Simulation summary

Calculations on a surface F atom (bonded to 2 Hf, and to Zr of the adsorbate; 0.1 Å above the adsorbate-free surface's top heavy atom) beside intact adsorbed ZrCl4 on fluorinated monoclinic HfO2(001) surface with 7.6 bridging F atoms per nm² (coverage 0.95 per nm²) with r2SCAN on r2SCAN+rVV10 geometries (remark: one of several forms of this termination; the surface is metastable, as it has a lower form) yield a net Bader charge of the fluorine atom in the ground state of -0.78 e and a Bader charge on core-ionised F, counting the hole's positive charge of -0.05 e.